Calculated properties

tetragonal InV2FeN (P4/mmm), at the lattice parameters of FeCo2InN by DFT (LDA) → magnetic moment per atom 0.34 μB per atom
triclinic C6H9N5Pd (P-1), P = 4 GPa by TASK (remark: doubtful) → hole conductivity effective mass (directional harmonic mean) 2.406 m₀
orthorhombic AlW8 (Immm) by DFT (r2SCAN) → density of electronic states g(E) within roughly 0.2 eV on either side of the Fermi level 0.538 states/eV per atom
orthorhombic HgPbSe2 (Amm2), P = 4 GPa by r2SCAN+rVV10 → atomic volume 24.3 Å^3/atom